First-principles data

1. a-HfO₂ with a surface OH coverage of 6.7 per nm², reaction [C2H3O2]* + Hf(NEtMe)4 → NEtMe* + [C2H3O2]Hf(NEtMe)3* (Hf(NEtMe)4 = tetrakis(ethylmethylamido)hafnium) at a full inhibitor layer of acetic acid (bound by AcOH + OH* → C2H3O2* + H2O; 6.7 per nm²), less one molecule per cell,, in-plane cell area 1.19 nm²: ωB97M-V//r2SCAN+rVV10 (remark: not checked against measurements; an unconfirmed saddle; one patch of a glass that a learned potential made) energy of the transition state with respect to the separated reactants 0.70 eV
2. unsupported (110) nanosheet comprising 3 cationic layers of orthorhombic Pbcn-ZrO₂, indexed with a = 5.0 Å, b = 5.6 Å, c = 5.2 Å, no adsorbates: PBEsol on r2SCAN+rVV10 geometries (remark: not checked against measurements; the Pbcn crystal isn't quite a minimum; it may have no barrier to the lower form; only metastable) surface energy σ (mean of both faces) 1.32 J/m², relative energy ΔE referenced to monoclinic P21/c bulk 695.6 meV per cation, magnitude of the vacuum-level offset between the two faces 0.01 eV
3. gaseous SiH2(OiPr)⁻, singlet, anion of: dihydrido(isopropoxo)silicon: ωB97X-D3(BJ) distance between the central Si atom and a coordinating H atom 1.559 Å, distance between the silicon and oxygen atoms 1.747 Å, θ_H-Si-H 92 degrees, min ∠H-Si-O 98 degrees, largest hydrogen–silicon–oxygen bond angle 99 degrees
4. SiO₂(101) (α-cristobalite, single SiOH: 4.9 nm⁻²), surface O atom (bonded to H and Si, and to Ru of the adsorbate; 0.3 Å below the adsorbate-free surface's top heavy atom) beside the adsorbed product of the step Ru(chd)(CO)3 → Ru(chd)(CO)2* + CO (chd = 1,3-cyclohexadiene), surface coverage 0.61 nm⁻²: HSE06 ΔSCF on r2SCAN+rVV10 geometries (remark: its lab check passed, but had no case like this; the product may have lower forms) O 1s XPS binding energy referred to the vacuum level of the surface before adsorption and calibrated to a single measured peak 538.78 eV, ΔE_B(O 1s) relative to the substrate line 0.83 eV
5. [WO₃(C₆H₄O₂)(H₂O)]²⁻(aq), distorted octahedral, singlet, ligand bound by 2 phenolic O; ligand, in any protonation state: catecholate: ωB97M-V/SMD//B3LYP-D4 with no outer waters HOMO energy -7.421 eV, lowest virtual orbital energy ε_L (possibly a diffuse state) 0.999 eV, Gibbs energy of solvation in a continuum solvent -871.2 kJ mol⁻¹, molecular dipole moment referenced to the center of mass 12.12 D
6. Ni(iPr-dad)2 adsorbed on Ni-terminated δ-Ni2Si(100) (axes b < a < c), iPr-dad: 1,4-diisopropyl-1,4-diazabutadiene: rev-vdW-DF2 C-H bond length of the adsorbed species 1.15 Å
7. interstitial F in amorphous In-Ga-Zn oxide (In:Ga:Zn = 1:2:1), at a site where it rests at charge -1 as a fluoride ion, with F bonded to Ga at 2.18 Å, In at 2.19 Å, Zn at 2.49 Å, Fermi level at the conduction band minimum, against ½F2: HSE06 (relaxed in HSE06) (remark: a learned potential made the glass; not checked against measurements; one site in one model) energy required to form the defect in charge state -1 -3.07 eV
8. (111) surface of CsCl-type NiAl with one Cl atom per periodic cell adsorbed on its terminating Al plane, surface cell area 128 Å²: LAK + Boltzmann transport (remark: the same calculation in r2SCAN missed its lab check on pure metals) degree of diffuse electron scattering, 1 - p (0 when purely specular) 0.741, slope of film resistivity versus inverse thickness per surface, thick-film limit 11.75 μΩ cm nm, diffuse scattering cross section per defect -4.8 Å², Δ(ρd) at 1 defect/nm², relative to the clean surface -0.77 μΩ cm nm
9. gaseous Pt(CH3O)(CH3)(cod), cod: 1,5-cyclooctadiene: ωB97X-D3(BJ) molecular dipole moment 4.00 D
10. monoclinic Ga₂O₃, point defect C_O, at the O site with 4 Ga neighbors (average distance 2.01 Å), spin moment 1 μB in the -1 charge state and 0 μB in the -2 charge state, with the -1 charge state in a metastable structure: HISS + one-dimensional multiphonon theory with HSE06 coupling (remark: other routes probably dominate; such values missed their lab check badly, and real capture can be far faster) direct multiphonon-emission cross section for conduction-band electron capture at 300 K, q = -1 1.2e-20 cm²
11. AlN, V_Al-Be_Al, net magnetization 1 μB (q = -1), 0 μB (q = -2): hybrid DFT (HSE06) (remark: the spin is unsure; may be a broken-symmetry spin state; the pair isn't bound at some charges; such values missed their lab check) 0 K emission peak width (FWHM) for capture of a CBM electron by the -1 charge state 0.46 eV, 0 K emission peak width (FWHM) for capture of a VBM hole by the -2 charge state 0.48 eV
12. OH-terminated amorphous Al₂O₃ (7.2 OH/nm²), reaction O-H* + SiMe3(NMe2) → O-SiMe3* + HNMe2 (first ligand exchange), in-plane supercell area 1.11 nm²: r2SCAN+rVV10 (remark: not checked against measurements; one patch of a glass that a learned potential made) adsorption energy of the reactant before it reacts (negative values mean binding) -1.16 eV, energy change on going from the separated reactants to the separated products -1.03 eV, overall reaction energy at the best site found, separated reactants to separated products -1.09 eV, pre-desorption reaction energy, from separated reactants to adsorbed products -1.70 eV, desorption energy of the gas-phase product 0.66 eV
13. elementary step CH₃CNCH₃* → CH₃NCCH₂* + H* on the Ru/Si-terminated (110) surface of RuSi in the CsCl structure type: optB88-vdW//rev-vdW-DF2 (remark: not checked against measurements) reaction energy with each species adsorbed separately 0.55 eV
14. bare Ru(0001), reaction C4H10N* + H2O → BuNH2 + OH* at a full inhibitor layer of butylamine (bound by BuNH2 → C4H10N* + ½ H2; 2.5 per nm²), 1.57 nm² cell, gas at 10 Pa: transition-state theory on r2SCAN+rVV10 (remark: this method missed its lab check on layers' densities and losses; a higher saddle may lie on the way; the loss may only thin the layer) log10 of the net rate per site in s⁻¹ at 150 °C, ignoring competing reactions -0.6, log10 of the net rate per site in s⁻¹ at 250 °C, ignoring competing reactions -0.3, log10 of the net rate per site in s⁻¹ at 350 °C, ignoring competing reactions -0.1, log10 of the net rate per site in s⁻¹ at 450 °C, ignoring competing reactions 0.0
15. solid W(acac)(OMe)3O, crystalline molecular solid, P21/c symmetry, primitive-cell Z = 4: rev-vdW-DF2 mean r(W–O) 1.953 Å, shortest O···H contact between neighbouring molecules 2.32 Å, shortest C···H contact between neighbouring molecules 2.69 Å, closest intermolecular H···H contact 2.19 Å, shortest W···C contact between neighbouring molecules 3.92 Å
16. MeSO3H adsorbed on bare θ-TaN(0001), ending in Ta, associative (non-dissociative) adsorption at 1.12 nm⁻²: r2SCAN+rVV10 (remark: the surface is metastable, as it has a lower form; at best metastable, as a reacted form is lower in r2SCAN+rVV10) total Bader charge summed over the adsorbate atoms, net of nuclear charge -0.28 e, adsorption-induced work function change -0.52 eV
17. gas-phase reaction SeH(NiPr2) → Se + HNiPr2: transition-state theory on CCSD(T)//PBE0-D3(BJ) (remark: not checked against measurements; the products need a change of spin) decadic logarithm of k∞ in s⁻¹ at a temperature of 200 °C -1.3, decadic logarithm of k∞ in s⁻¹ at a temperature of 300 °C 1.2, decadic logarithm of k∞ in s⁻¹ at a temperature of 400 °C 3.0
18. non-crystalline In-Ga oxide of metal composition In:Ga = 2:1, O atom (bonded to 1 In and 2 Ga; 3.87 Å from the defect) at interstitial H (charge -1; as a hydroxyl; nearest metals In at 2.5 Å, Ga at 2.5 Å, In at 2.6 Å, In at 2.6 Å and In at 2.9 Å): DFT (r2SCAN) (remark: such values missed their lab check; a learned potential made the glass; it may ionize in a larger cell; metals trap two of the electrons, and in HSE06 such forms are almost never as stable as charge +1; includes a lasting rearrangement of the glass) oxygen-17 quadrupolar coupling C_Q 4.23 MHz, electric-field-gradient (EFG) asymmetry η 0.64
19. reaction of MoF₅ with SiH₄ to form Mo(SiH₃)F₄ and HF in the gas phase: ωB97M-V//ωB97X-D3(BJ) Eckart tunneling correction factor for the highest transition state at 100 °C 2, Eckart tunneling correction factor for the highest transition state at 200 °C 1.5, Eckart tunneling correction factor for the highest transition state at 300 °C 1.3, Eckart tunneling correction factor for the highest transition state at 400 °C 1.2
20. gaseous AlHBr2, 10 Pa in 100 Pa of N2: unimolecular rate theory on PBE0-D3(BJ) (remark: the same calculation in ωB97M-V missed its lab check on main-group rates) log10 k_uni (k_uni in s⁻¹, summed over all one-step decomposition channels) at 100 °C -22.7, log10 k_uni (k_uni in s⁻¹, summed over all one-step decomposition channels) at 200 °C -15.5, log10 k_uni (k_uni in s⁻¹, summed over all one-step decomposition channels) at 300 °C -10.9, log10 k_uni (k_uni in s⁻¹, summed over all one-step decomposition channels) at 400 °C -7.7, temperature for a total one-step unimolecular decomposition rate of 0.01 s⁻¹ 715 °C
21. Al(CH₃)ClI(a) → Al(CH₃)I(a) + Cl(a) on Al₃Sc(111)-Al/Sc: RPBE//rev-vdW-DF2 (remark: this method puts whole depositions too far uphill) reaction energy with each species adsorbed separately -0.02 eV
22. Sc/Ta co-substituted ZrO₂ (monoclinic, P21/c) with cation fractions of 12.5% and 12.5%, respectively, 0 GPa, Zr₂₄Sc₄Ta₄O₆₄ quasirandom supercell, single configuration: DFT (r2SCAN) (remark: not checked against measurements) calculated E_gap (counting any defect levels) 3.84 eV
23. gas-phase reaction TiCl2(NMe2)2 → TiCl2(NMe2) + NMe2: a collision-limit estimate on PBE0-D3(BJ) (remark: not checked against measurements) log10 of the upper limit to the high-pressure-limit rate constant (s⁻¹) at 200 °C -13.1, log10 of the upper limit to the high-pressure-limit rate constant (s⁻¹) at 300 °C -7.5, log10 of the upper limit to the high-pressure-limit rate constant (s⁻¹) at 400 °C -3.5
24. the transition state of the gas-phase reaction Hf(N(CH3)2)4 + cyclo[NHSiH2NHSiH2] → Hf(cyclo[NSiH2NHSiH2])(N(CH3)2)3 + HN(CH3)2, singlet path; second reactant: a molecular model of a silazane ring of two Si; surface modeled: silicon nitride: ωB97X-D3(BJ) forming H–N bond length 1.40 Å, forming-bond H-N Mayer BO 0.33